r²SCAN+U predicts that Bi₃CrO₇ in C222₁ has a computed VBM–CBM gap of 0.17 eV.

DFT-HSE06 gives NaBe₂GaCl₆ in C2/c a computed VBM–CBM gap of 5.32 eV.

DFT-r2SCAN gives LaAu₆Zn₆ in Immm a computed VBM–CBM gap of 0.00 eV.

DFT-HSE06 predicts that C26H31NO4 in P1 has a computed VBM–CBM gap of 4.52 eV.

DFT-r2SCAN gives Hf₃Fe₈Zn in R3m a computed VBM–CBM gap of 0.00 eV.

DFT-r2SCAN predicts that TiAu9 in C2/m has a computed VBM–CBM gap of 0.00 eV.

GW (G₀W₀@r²SCAN) gives Y₃BiO₇ in P1̄ a computed VBM–CBM gap of 3.57 eV.

DFT-HSE06 predicts that Cs₄CuP₂ in R3̄m has a computed VBM–CBM gap of 0.00 eV.

DFT-HSE06 gives C₉H₁₀O₂ in P2₁ a computed VBM–CBM gap of 5.09 eV.

DFT-HSE06 predicts that C₁₆H₁₈Cl₂N₂O₁₀Pd in P1̄ has a computed VBM–CBM gap of 3.81 eV.

DFT-r2SCAN gives Zr₂Rh₄Pt₂B in I4/mmm a computed VBM–CBM gap of 0.00 eV.

DFT-HSE06 gives KCr₃O₈ in C2/m a computed VBM–CBM gap of 3.13 eV.

DFT-HSE06 gives Cs4BaF6 in R-3c a computed VBM–CBM gap of 7.47 eV.

DFT-HSE06 predicts that MnFeCl₄ in C2/m has a computed VBM–CBM gap of 3.25 eV.

DFT-HSE06 predicts that Sr₂Ti₇O₁₆ in R3̄ has a computed VBM–CBM gap of 4.16 eV.

DFT-HSE06 gives NaSrI3 in P-6 a computed VBM–CBM gap of 4.51 eV.